Simulation summary

indium aluminum antimonide (In2AlSb3) (Imm2, orthorhombic) was studied in DFT (PBE) (remark: doubtful: the gap is so narrow that the bands may be inverted), where its effective mass of electrons equals 0.02 m_e. molybdenum chromium nitride (Mo7CrN8) (Pmm2, orthorhombic) (+2.4% biaxial strain in the (001) plane) was studied in DFT (PBEsol), where its a-axis lattice constant equals 2.878 angstrom, its b-axis lattice constant equals 11.48 angstrom, its c-axis lattice parameter equals 4.793 angstrom, its ρ equals 8.764 g/cm3, its mean nearest-neighbor separation equals 2.126 angstrom and its smallest first-neighbour distance of molybdenum equals 2.110 angstrom. HfTiSi2 (P21/m) was studied in DFT (PBE), where its N(E) within ~0.2 eV of EF equals 0.283 states/eV per atom. Within DFT (PBEsol), a freestanding sheet of molybdenum rhenium sulfide (Mo2ReS6) is found to have a theoretical electronic band gap of 0.0 eV.